Calculated properties

CaBiO(PO4) [P-1], (100) face, terminated by BiO2 over O, from the bulk band edges | HSE06 | ionisation energy 6.47 eV
BaZnPF [P4/nmm], (100) face, terminated by BaZnPF over BaZnPF, from the bulk band edges | HSE06 | ionisation energy 3.83 eV